Task: estimate the HSEsol result for NiIn (space group No. 191) (lattice fixed to that of CuIn).
Answer: net spin moment 0.0 μ_B/atom

Q: What does LDA give for RbOsF6 (space group No. 166) (lattice fixed to that of CsOsF6)?
A: The net spin moment is 0.4 μ_B/atom.

Task: estimate the BEEF-vdW result for BaMn2Bi2 (space group No. 139) (at a pressure of 1.5 GPa).
Answer: net spin moment 0.0 μ_B/atom

Task: estimate the PBEsol+SOC result for Mn4Al3Si (space group No. 123) ((001)-plane biaxial strain: +1.5%).
Answer: net spin moment 0.8 μ_B/atom